When a nearest-neighbor Sr_Hf–H_i pair in ferroelectric orthorhombic hafnium oxide (charge 0, spin 1/2, about C1 symmetry, nucleus: Hf with 7 O at 2.01 to 2.26 Å, 2.08 Å from the atom with the most spin) is calculated with r2SCAN on HSE06 geometries (remark: this charge is never the stable one; the electron may be partly the host's own; the isotropic part lacks core polarization), the isotropic ¹⁷⁷Hf hyperfine coupling a is -23.4 MHz and the axial ¹⁷⁷Hf hyperfine coupling b (A∥ = a + 2b) is -0.75 MHz.